DFT results

When the band of the scissor of NH2 bonded to Hf (one mode per cell) at the reacting site after the step O-HfCl3* + NH3 → O-HfCl2(NH2)* + HCl (earlier: HfCl4 binds at O-H and loses Cl as HCl) on hydroxylated α-cristobalite SiO2(101) (single silanols, 4.9 OH/nm²) (computational cell 1.6 nm² in area) is calculated with rev-vdW-DF2 (remark: not checked against measurements; the product may have lower forms), the infrared band strength per cell for out-of-plane polarisation is 7.4 km/mol.
When the band of the Si-H stretch of SiH bonded to Ge and two Si (one mode per cell) at the reacting site before the step SiH4(g) → SiH3* + H* (at two bonded surface atoms (bare Ge and bare Ge)) on otherwise H-covered Si(110) (1.3 nm² cell) is calculated with rev-vdW-DF2 (remark: not checked against measurements), the infrared band strength per cell for out-of-plane polarisation is 10 km/mol.